formula & space group & case & theory & remark & result \\
\hline
Mg3CdSn2O6 & Pm & Cu substituting for Sn (4-fold site), 1 in 4 & AM05 & - & net μ_spin per cell 1 μB; largest local spin magnetic moment μ_spin 0.466 μB \\
beta-K2SO4-type Ba2SiO4 & - & scandium atom occupying a barium lattice site (ScBa) (20-fold site), 1/8 substitution & LAK & - & net μ_spin per cell 1 μB; largest local spin magnetic moment μ_spin 0.532 μB \\
Sr4Zr4O11 & #1 & tantalum atom occupying a zirconium lattice site (TaZr) (site 4 of 4), 1/8 substitution & WC & doubtful & net μ_spin per cell 0.001 μB; largest local spin magnetic moment μ_spin 0.000 μB \\
Sc2Pt9Ni & #123 & gold atom occupying a platinum lattice site (AuPt) (site 1 of 4), 1/18 substitution & DFT (PBEsol) & doubtful & net μ_spin per cell 1.147 μB; largest local spin magnetic moment μ_spin 0.333 μB \\
PbZnS2 & #156 & neutral lead monovacancy (VPb) (3-fold site), periodic cell with 32 atoms & r²SCAN+rVV10 & - & net μ_spin per cell 1.913 μB; largest local spin magnetic moment μ_spin 0.457 μB \\
fergusonite LaNbO4 & - & barium atom occupying a lanthanum lattice site (BaLa), 1/4 substitution & TASK & - & net μ_spin per cell 1.001 μB; largest local spin magnetic moment μ_spin 0.093 μB \\
RaAs2O6 & #162 & neutral arsenic monovacancy (VAs), periodic cell with 27 atoms & optB88-vdW & - & net μ_spin per cell 5 μB; largest local spin magnetic moment μ_spin 0.581 μB \\
Ba2IrCuO6 & #225 & silver atom occupying a copper lattice site (AgCu), 1/4 substitution & HSE06 hybrid DFT & doubtful & net μ_spin per cell 10 μB; largest local spin magnetic moment μ_spin 1.654 μB \\
In2GaAl3P6 & #156 & lead atom occupying an indium lattice site (PbIn) (site 1 of 2), 1/6 substitution & MS1 & doubtful & net μ_spin per cell 0.993 μB \\
hexagonal Rb2GeF6 & #186 & barium atom occupying a rubidium lattice site (BaRb) (site 1 of 2), 1/8 substitution & HSE06 hybrid DFT & doubtful: two programs disagree under PBEsol & net μ_spin per cell 1 μB; largest local spin magnetic moment μ_spin 0.277 μB \\
InGa6AlN8 & P3m1 & neutral N vacancy (site 7 of 8), 48-atom cell & r2SCAN meta-GGA & doubtful: the moment doesn't fit the electron count, so bands are partly filled on this k-mesh & net μ_spin per cell 0.520 μB; largest local spin magnetic moment μ_spin 0.034 μB \\
In2GaAlP4 & Pc & neutral Al vacancy, 32-atom cell & DFT (PBEsol) & doubtful: the moment doesn't fit the electron count, so bands are partly filled on this k-mesh & net μ_spin per cell 0.638 μB; largest local spin magnetic moment μ_spin 0.044 μB \\
Zn2CrAl3O8 & R-3m & neutral Zn vacancy, 28-atom cell & TASK & - & net μ_spin per cell 4 μB; largest local spin magnetic moment μ_spin 2.506 μB \\
ordered Sn0.6Ge0.4SSe & #1 & phosphorus atom occupying a sulfur lattice site (PS) (site 2 of 5), 1/10 substitution & optB88-vdW & doubtful: the moment doesn't fit the electron count, so bands are partly filled on this k-mesh & net μ_spin per cell 0.502 μB; largest local spin magnetic moment μ_spin 0.098 μB \\
La2W2O9 & P-1 & Hf substituting for W (5-fold site), 1 in 4 & DFT (PBEsol) & doubtful: the cell isn't fully relaxed & net μ_spin per cell 2 μB; largest local spin magnetic moment μ_spin 0.440 μB \\
keatite (SiO2) & - & arsenic atom occupying a silicon lattice site (AsSi) (site 1 of 2), 1/12 substitution & DFT-LDA & - & net μ_spin per cell 1 μB; largest local spin magnetic moment μ_spin 0.226 μB \\